Formula	Space group	Functional	Remark	Result
AcGaP2O8	P-3, trigonal	r2SCAN	-	mean Bader atomic volume of gallium 6.6 Å³; mean Bader atomic volume of actinium 20.9 Å³; mean Bader atomic volume of phosphorus 2.8 Å³; mean Bader atomic volume of oxygen 14.3 Å³
Fe3Nb(PO4)6	R3	r2SCAN+U	-	cell volume per atom 13.6 Å^3/atom
Pd(NO3)2·2H2O	P21/c, monoclinic	r2SCAN+rVV10	-	ΔEf -0.65 eV per atom
Ga3AuY2	Cm, monoclinic	r2SCAN	-	total spin magnetic moment with spin-orbit coupling 0.38 μB per formula unit
LaAu2Ge2	P4/nmm	r2SCAN	-	La 5d orbital occupancy per atom 2.1; lanthanum 5d band centre (filled states only, Fermi level at zero) -2.73 eV; La 4f orbital occupancy per atom 0.2; lanthanum 4f band centre (filled states only, Fermi level at zero) -1.90 eV; Au 5d orbital occupancy per atom 9.5; gold 5d band centre (filled states only, Fermi level at zero) -5.38 eV
Cr4Bi3YO12	Pm, monoclinic	r2SCAN+U	-	conduction-band effective mass 1.30 m_0
Ga4Ru5Mn	P4/mmm, tetragonal	r2SCAN	-	unscreened plasma frequency 5.05 eV; √⟨v_F²⟩ 4.50 ×10⁵ m/s; resistivity–mean free path product (ρλ) 11.1 ×10⁻¹⁶ Ω m²; smallest principal plasma frequency 2.07 eV; largest principal plasma frequency 6.01 eV; figure of merit ρλ along the optimal transport axis 7.98 ×10⁻¹⁶ Ω m²
BaMnP2O8	P-3, trigonal	r2SCAN+U	-	calculated minimum direct band gap 2.52 eV
SnAu4Ba2Sb3	P-4m2, tetragonal	r2SCAN+rVV10	-	average Bader charge of Ba 1.33 e; average Bader charge of Au -0.79 e; average Bader charge of Sn 0.33 e; average Bader charge of Sb 0.05 e
CmHCl2	R3m, rhombohedral	r2SCAN+rVV10 shifted to the HSE06 gap	-	zero-frequency electronic refractive index 1.97; ion-clamped dielectric constant 3.87; index of refraction n for 589 nm light 2.01; Δn(λ → ∞) 0.122; birefringence Δn at 589 nm 0.135; Abbe value 36
Zn2Au2MgSc	P-3m1, trigonal	r2SCAN	-	rigidity modulus 37.1 GPa; elastic modulus 98.5 GPa; Poisson's ratio σ 0.33; density 9.39 g cm⁻³; bulk modulus B 89.9 GPa; universal anisotropy index A^U 0.48
ordered Zr0.2Ti0.8Mn	P4/mmm, tetragonal	r2SCAN	-	Re(ε) at 633 nm 0.96; imaginary part of the dielectric constant at a wavelength of 633 nm 13
InPtRhTi	I-4m2, tetragonal	r2SCAN	metallic, and in good metals electrons carry most of the heat	Wiedemann–Franz electronic thermal conductivity at 300 K 32 W/(m·K); bulk modulus divided by modulus of rigidity 2.68; longitudinal sound velocity vL 4.93 km s⁻¹; shear sound velocity 2.46 km s⁻¹; average acoustic velocity 2.76 km s⁻¹; Debye temperature 327 K; κL,min 0.87 W/(m·K)
VU2S6	P21/c, monoclinic	r2SCAN	-	bulk resistivity times mean free path along the axis where the product is largest 286 ×10⁻¹⁶ Ω m²; current spin polarization 98 %
TiTaAl6	P4/mmm	r2SCAN	-	bare intraband plasma frequency ħω_p 2.93 eV; minimum unscreened ħω_p over polarizations 2.62 eV; lowest plasmon energy 17.26 eV; solar absorptivity of the opaque material 48 %; visible light transmittance of a 10 nm film 16 %; hyperbolic spectral bandwidth Δ(ħω) 0.00 eV
Al3AuY	Pnma, orthorhombic	r2SCAN	-	lightness in the CIE L*a*b* color space 81; CIELAB a* 0.00; CIELAB b* 0.00; chroma in the CIE L*a*b* colour space 0.00
Ba5AgZn2	I4/mcm	r2SCAN	-	Fermi-level density of states 0.93 per eV per atom
ReFeF6	C2/m, monoclinic	r2SCAN+U	-	electric field gradient Vzz at Fe 21.2 ×10²¹ V/m²; quadrupole asymmetry parameter for iron 0.08; electric field gradient Vzz at Re -1.95 ×10²¹ V/m²; quadrupole asymmetry parameter for rhenium 0.60; modulus of the rhenium nuclear quadrupole coupling e²Qq/h 91.6 MHz; highest nuclear quadrupole resonance frequency of rhenium 25.9 MHz
CrTmTeO6	P-31c, trigonal	HSE06	4f moments left out	max abs(m) in Cr atomic spheres 2.45 Bohr magnetons
CaSc5Pt6	Cmmm	r2SCAN	-	hyperbolic spectral bandwidth Δ(ħω) 0.00 eV; absorptive part ε2 of the interband dielectric function averaged from 800 to 2500 nm 16
Zn2NbTi3	P4/mmm, tetragonal	r2SCAN	-	electric field gradient Vzz at Nb 5.27 ×10²¹ V/m²; quadrupole asymmetry parameter for niobium 0.00; modulus of the niobium nuclear quadrupole coupling e²Qq/h 40.8 MHz; highest nuclear quadrupole resonance frequency of niobium 6.80 MHz; electric field gradient Vzz at Zn -1.41 ×10²¹ V/m²; quadrupole asymmetry parameter for zinc 0.00
Pt9ZrSc2	P4/mmm, tetragonal	r2SCAN	-	C11 326 GPa; C12 176 GPa; C13 177 GPa; C33 323 GPa; C44 123 GPa; C66 122 GPa
Mo14VTa	Cmmm, orthorhombic	r2SCAN	-	bulk resistivity times mean free path along the axis where the product is largest 8.17 ×10⁻¹⁶ Ω m²
MgCu2P4	Fddd	r2SCAN	-	average Bader charge of Mg 1.62 e; average Bader charge of Cu 0.32 e; average Bader charge of P -0.56 e